Computed values

At the PBEsol level, ZrSi2O6 (C222) (+1.2% biaxial strain in the (001) plane) (remark: doubtful) shows a hole eff. mass (directional harmonic avg.) of 1.937 m₀.